SrTiO3 (Amm2), neutral Ti vacancy, 30-atom cell; PBE; mean outward shift of the defect site's first shell of neighbours: 0.123 Å; largest shift of a host atom: 0.256 Å
Si3Ge2Sn (P3m1, no. 156); PBEsol; lowest optical phonon at the zone centre (negative if imaginary): 53.87 cm⁻¹
PtPdSe3S (P21, no. 4); HSE06@PBE; calculated widest gap near the Fermi level: 1.166 eV; calculated gap between filled and empty levels: 1.166 eV
zinc-blende SiGe (F-43m), neutral F interstitial, 32-atom cell; r2SCAN (remark: doubtful); net spin moment of the cell: 0.177 μB; largest spin moment on one atom: 0.010 μB
Sn2TeS2Se (Cm, no. 8), two-dimensional structure, 1-layer slab; LDA; density of states within about 0.2 eV of the Fermi level: 0.209 states/eV per atom
MgF2 (Pa-3), (001) surface, 7.4 Å film; r2SCAN; ionization energy: 8.57 eV
Zr2InN (P63/mmc, no. 194), substitutional Hf impurity at the Zr site, site fraction 1/16; MACE-MPA-0 (machine-learned potential); substitution energy: 0.09 eV
NaAgO2(100) (C2/m, no. 12), thickness t = 5.6 Å; PBEsol; electron affinity: 4.83 eV